Simulation summary

We ran LDA on monoclinic (P21/c) Hf0.75Zr0.25O2 with Ba on 6.25% of the cation sites and compensating vacancies on 3.12% of the O sites (stress-free, one quasi-random Hf23Zr7Ba2O62 cell) (remark: not checked against measurements) and found that its calculated bandgap (counting any defect levels) is 3.8 eV. We ran r²SCAN ΔSCF on the Pt_Si–Li_i center in diamond cubic Si (Fd-3m, No. 227) (charge +1, atom: Si with 1 Pt at 2.36 Å, 3 Si at 2.38 Å and 1 Li at 2.68 Å, 2.4 Å from the defect) (remark: such values missed their lab check; the ground state's spin is unsure; one k-point can split like atoms by about 0.3 eV; the frozen core may make Si's shifts 10 to 20% too large; less sure, as charge may have moved towards the hole) and found that its ΔBE(Si 2p) vs. defect-free bulk is 0.43 eV and its final-state relaxation contribution to the Si 2p BE shift from the perfect-lattice value is -0.22 eV. When the complex of H with a Ge dangling bond (three Ge neighbors) in the vicinity of the Ge(001)/GeO2 interface (in the germanium, 0.8 Å away from interface 1) is calculated with r2SCAN (remark: one site in one model; shallow levels aren't counted; a lower structure may be missing), the charge state stable for all Fermi levels in the Ge band gap is 0.00 e. We ran rev-vdW-DF2//r²SCAN+rVV10 on the reaction Ga(Me2amd)2* + F* → Ga vacancy + GaF(Me2amd)2(g) (Me2amd = N,N'-dimethylacetamidinate) at a top Ga atom (originally bonded to 5 F) on amorphous GaF3 (1.39 nm² cell) (remark: not checked against measurements; one site of one small amorphous model) and found that its etch product desorption energy is 3.14 eV. When the first intermediate in the aqueous cleavage of the Sn-O bond of Sn(OH)3-OIn(OH)2(H2O) (a cluster model of an oxide of In, Ga, Zn or Sn, such as IGZO or ITO) by HF with H3O⁺ (3 further explicit waters, etchant at 1 mol/L, its parts already together, a path on which the metal first binds the new group; at this point: with the bond whole and a new group other than water on the metal) is calculated with B3LYP-D4/C-PCM, the length of the Sn–O bond to the leaving group is 2.145 Å, the d(Sn–F) of the new bond is 2.039 Å and the new bond–leaving group bond angle is 86 degrees. When a C atom (bonded to H, O and 2 C; one of 4 alike) of intact adsorbed Ti(OiPr)4 on adsorbate-free β-Si3N4(0001) (surface concentration Γ = 0.67 nm⁻²) is calculated with HSE06 ΔSCF on r²SCAN+rVV10 geometries (remark: its lab check passed, but had no case like this; the surface is metastable, as it has a lower form), the C 1s BE (vs. E_vac of the adsorbate-free surface, one-point calibration to experiment) is 292.47 eV. When a Mo atom (in a molecule with no bond to the surface; bonded to 4 N) of intact adsorbed Mo(NtBu)2(NMe2)2 on α-cristobalite SiO2(101) with 4.9 single silanols per nm² (coverage 0.61 per nm²) is calculated with r²SCAN+rVV10, the Mo-N bond length (min) is 1.74 Å, the d_max(Mo–N) is 1.99 Å and the vertical position with respect to the top non-H surface atom prior to adsorption is 2.8 Å. When Li migration along the Σ5 (310)[001] symmetric tilt grain boundary in fcc Rh is calculated with RPBE (remark: the same calculation in r2SCAN missed its lab check; may depend on the cell's width), the activation energy for diffusion along [001] (including any defect formation energy) is 1.85 eV, the activation energy for diffusion along [1-30] (including any defect formation energy) is 1.40 eV, the activation energy in the easiest direction minus the bulk value is -1.82 eV and the Q_gb,min − Q_bulk + E_seg is -2.14 eV. We ran r²SCAN+rVV10 on a shorted capacitor of polar (Pca21) Hf0.5Zr0.5O2 (001) between RuAl(110) electrodes (10 cation planes thick, ordered alloy, CsCl-type RuAl strained to fit the film, abrupt single-domain model, polarization counted from cubic fluorite, planes counted from the interface that the polarization points away from) (remark: not checked against measurements) and found that its g(E_F) for cation layer 7 is 3.3e-05 per eV per cation, its g(E_F) for cation layer 8 is 0.00042 per eV per cation, its g(E_F) for cation layer 9 is 0.0046 per eV per cation and its g(E_F) for cation layer 10 is 0.092 per eV per cation. We ran r2SCAN on an excess fluorine atom in a-Ta75Si25 (most stable site in one supercell, with Ta atoms at 2.06, 2.18, 2.21 and 2.25 Å) (remark: a most stable site has a host atom moved to another place, and a lower one may have been missed; a learned potential made the glass) and found that its F net atomic charge (Bader partitioning) is -0.83 e, its approximate partial volume of F is 9.9 Å³ and its maximum host-atom displacement d_max (found for silicon) is 4.60 Å. When a Zn adatom on Ir(111) is calculated with PBEsol (remark: the same calculation in r2SCAN+rVV10 missed its lab check on barriers), the E_d (hopping, easiest direction) is 0.137 eV. When the Ag_Zn–Al_Zn center in wurtzite ZnO (charge +1, spin 1/2, about C1 symmetry, nucleus: Zn with 4 O at 1.95 to 2.03 Å, 3.35 Å from the atom with the most spin) is calculated with r²SCAN on HSE06 geometries, the ⁶⁷Zn quadrupolar coupling constant C_Q is 7.46 MHz and the integrated spin magnetization in the atom's Voronoi volume is 0.008 electrons. When the surface reaction CH2NH2(a) → CH2(a) + NH2(a) on (Sc,Si)-terminated ScSi(010) in the c < a < b axis convention is calculated with optB88-vdW//rev-vdW-DF2 (remark: the same calculation in rev-vdW-DF2 missed its lab check), the energy barrier for the surface reaction from the adsorbed initial state is 1.16 eV. We ran r²SCAN+rVV10 on a single Pt adatom on Al(111) under 1.5% of biaxial tension (remark: the adatom is metastable, as it's lower once it enters or rearranges the surface) and found that its shortest distance to an Al atom at the most stable adsorption site is 2.36 Å, its adatom z coordinate at its ground-state site, with the clean surface's topmost atom at z = 0 is 1.59 Å, its QTAIM (Bader) charge at the minimum-energy site is -1.98 e and its size of the adatom's Hirshfeld spin moment at its lowest-energy binding site is 0.00 μB. When the Ga vacancy-H complex in the near-interface region of coherent Al0.25Ga0.75N on (0001) GaN (4.2 Å into the Al0.25Ga0.75N from interface 1, the Ga face, (0001), of GaN against Al0.25Ga0.75N) is calculated with r2SCAN (remark: one site in one model; one charge is only metastable; the defect moves or rebonds away from this site; the same calculation in HSE06 missed its lab check), the thermodynamic charge-state transition energy (+4/+3) from the valence band top of GaN is -0.03 eV. We ran HSE06 on an O vacancy near the interface of nitrided SiO2 on 4H-SiC(11-20) (z = 2.0 Å into a-SiO2 (z = 0 at interface 1), bonding neighbors: 2 Si) (remark: one site in one model; one charge is only metastable; this method missed its lab check) and found that its thermodynamic charge-state transition energy (+1/0) measured from the valence band top of amorphous SiO2 is 1.70 eV and its CTL (+1/0) depth below the a-SiO2 CBM is 5.77 eV.